At the hybrid DFT (HSE06) level, CsI6RbTe [F-43m, no. 216] (under uniaxial strain of +4.5% in the [001] direction) shows a computed band gap of 1.7 eV.
At the DFT (LDA) level, hafnium oxide [P-3m1, no. 164] shows a computed band gap of 4.4 eV. Experimentally, HfO2 (phase not stated) has a band gap of 5.6 eV (approximate, gate dielectric).
At the GFN1-xTB (tight binding) level, TaSi4C5 [P3m1] (+0.75% biaxial strain in the (0001) plane) shows a computed band gap of 0.0 eV.
At the WC+SOC level, ordered Ta0.5Nb0.5C [P4/mmm, no. 123] (uniaxially strained by +1.5% along [110], zero transverse strain) shows a computed band gap of 0.0 eV.
At the DFT (r2SCAN) level, AlAsC2Ti4 [P-6m2, no. 187] (uniaxially strained by +3% along [1-100], zero transverse strain) shows a computed band gap of 0.0 eV.
At the hybrid DFT (HSE06) level, HfPdTe2S2 [P2/m] shows a computed band gap of 0.0 eV.
At the vdW-DF-cx level, LiMg6GaO8 [P4/mmm] (+1% uniaxial strain along [110]) shows a computed band gap of 2.3 eV.
At the DFT-PBEsol level, YAlN2 [R3m] shows a computed band gap of 1.8 eV.
At the rVV10 level, As3Cd4Cs [R-3m, no. 166] shows a computed band gap of 0.0 eV.
According to DFT (LDA), K2TiMoS6 [P4/mmm] (at 6 GPa) has a computed band gap of 0.0 eV.
According to hybrid DFT (HSE06), PtS4Sn [P-3m1, no. 164] has a computed band gap of 1.3 eV.
According to HSE06@PBE, Hf3Si3N8 [P-6] has a computed band gap of 3.6 eV.
According to mBJ, O6PbSnSrTi [I-4m2, no. 119] has a computed band gap of 3.7 eV.
At the DFT (r2SCAN) level, CdMn2Te3 [P3m1] (+2% uniaxial strain along [0001]) shows a computed band gap of 0.0 eV.
At the PW91 level, rutile tellurium dioxide shows a computed band gap of 0.0 eV. When TeO2 (P41212) is measured, the optical gap is 3.5 eV.
According to DFT-PBE, ordered Hf0.25Zr0.75Si2 [C222, no. 21] has a computed band gap of 0.0 eV.
At the DFT (r2SCAN) level, epsilon-iron monosilicide (under uniaxial strain of -4.5% in the [111] direction) shows a computed band gap of 0.3 eV. Measurements on unstrained FeSi (cubic, P213) find a band gap of 0.06 eV (approximate, below 100 K; gap closes at higher temperature).
At the PBE0@PBE level, ClF2Rb [R-3m, no. 166] shows a computed band gap of 6.2 eV.
According to r2SCAN+rVV10, ordered W0.25Mo0.75Se2 [Pmm2, no. 25] has a computed band gap of 1.0 eV.
According to optB86b-vdW, TiB12C2 [R-3m] has a computed band gap of 0.0 eV.
According to DFT-PBEsol, a nanosheet of ordered Sn0.5Ge0.5Se0.5Te0.5 (ΔL/L_0 = +1.6% along the in-plane direction orthogonal to a shortest lattice vector, other dimensions clamped) has a computed band gap of 0.7 eV.
According to hybrid DFT (HSE06), BaSrHf2O6 [P4/mmm] (+2% uniaxial strain along [010], other dimensions held) has a computed band gap of 5.1 eV.
At the DFT-PBE level, BaBiMnP [I4/mmm, no. 139] (under uniaxial strain of -3% in the [001] direction) (remark: not the ground state) shows a computed band gap of 0.0 eV.
According to GW (G₀W₀@PBEsol), ordered Sc0.5In0.5N [P4/mmm, no. 123] (under uniaxial strain of -1.5% in the [100] direction) has a computed band gap of 1.1 eV.